Computed values

BaSrZrO4 (space group I4mm) by r2SCAN -> electron effective mass 0.57 m₀
TaTi4Bi7O21 (space group #5) by r2SCAN -> electron effective mass 1.70 m₀
C2H6ONCl (space group #11) by r²SCAN+rVV10 -> electron effective mass 3.10 m₀
AlKH2 (space group #63) by r2SCAN -> electron effective mass 0.30 m₀
Al2MgBr8 (space group #15) by r²SCAN+rVV10 -> electron effective mass 0.38 m₀
LiAsBr4 (space group #15) by r²SCAN+rVV10 -> electron effective mass 2.20 m₀
CaCu2P4O14 (space group #2) by r2SCAN -> electron effective mass 10.00 m₀
CaZnPF (space group P4/nmm) by r2SCAN -> electron effective mass 0.29 m₀